DFT results

MnGaAlSe4 in I-4 / r2SCAN+rVV10 and HSE06 / peak electromechanical coupling k² of the shear thickness mode 0.6 % / max. e31,f (clamped film) 0.15 C/m2 / energy-harvesting figure of merit FOM_max 0.31 GPa
stannite copper zinc silicon sulfide / r²SCAN / peak electromechanical coupling k² of the shear thickness mode 0.3 % / max. e31,f (clamped film) 0.12 C/m2 / energy-harvesting figure of merit FOM_max 0.2 GPa
NaGdCoWO6 in No. 4 / r2SCAN+U and HSE06 / peak electromechanical coupling k² of the shear thickness mode 2.6 % / max. e31,f (clamped film) 0.46 C/m2 / energy-harvesting figure of merit FOM_max 1.2 GPa
Cu6TaNbS8 in No. 115 / r²SCAN / peak electromechanical coupling k² of the shear thickness mode 0.9 % / max. e31,f (clamped film) 0.13 C/m2 / energy-harvesting figure of merit FOM_max 0.31 GPa
MgTi2O5 (magnesium dititanate) in No. 4 / r²SCAN / peak electromechanical coupling k² of the shear thickness mode 0.4 % / max. e31,f (clamped film) 0.21 C/m2 / energy-harvesting figure of merit FOM_max 0.2 GPa
Cu2ZrF8 in No. 23 / r2SCAN and HSE06 / peak electromechanical coupling k² of the shear thickness mode 0.2 % / max. e31,f (clamped film) 0.09 C/m2 / energy-harvesting figure of merit FOM_max 0.12 GPa
BaCu2SnSeS3 in No. 1 / r2SCAN+rVV10 and r2SCAN / peak electromechanical coupling k² of the shear thickness mode 3.1 % / max. e31,f (clamped film) 0.35 C/m2 / energy-harvesting figure of merit FOM_max 1.3 GPa
Sc2Zr8O19 in No. 115 / r²SCAN / peak electromechanical coupling k² of the shear thickness mode 3.0 % / max. e31,f (clamped film) 1.25 C/m2 / energy-harvesting figure of merit FOM_max 3.3 GPa